Simulation summary

LDA gives Sc2ZrNiCu2Al3 in Amm2 (remark: doubtful: it includes the strain energy of another functional's geometry) a heat of formation of -0.54 eV/atom.
SCAN+rVV10 predicts that Al5Fe6Mn in Cmmm (remark: doubtful: it includes the strain energy of another functional's geometry) has a heat of formation of -0.24 eV/atom.
optPBE-vdW gives MnAlSi in I4mm a heat of formation of -0.35 eV/atom.
r²SCAN gives Zn4Ag3PdSr2 in P-4m2 a heat of formation of -0.29 eV/atom.